First-principles data

[DFT (r2SCAN)] MgBeO2 (Pmc21, orthorhombic): volume per atom = 9 Å^3/atom
[DFT (r2SCAN)] Nb2W2MoC5 (P3m1, trigonal): volume per atom = 11 Å^3/atom
[hybrid DFT (HSE06)] Pb2CdSnTe4 (P4mm, tetragonal), (110) plane strained biaxially by -1.6%: volume per atom = 32 Å^3/atom
[DFT-PBEsol] Ba2Ag5LaSe5S (Cm, monoclinic), (010) plane strained biaxially by -1%: volume per atom = 25 Å^3/atom
[LC-ωPBE] BaCaOS (P63mc, hexagonal): volume per atom = 26 Å^3/atom
[r²SCAN+D4] In4AlPAs4 (Imm2, orthorhombic): volume per atom = 26 Å^3/atom
[DFT-PBEsol] ZrAuInSn (Pmmm, orthorhombic): volume per atom = 20 Å^3/atom
[r²SCAN+D3(BJ)] RbCsHgTe (F-43m, cubic): volume per atom = 42 Å^3/atom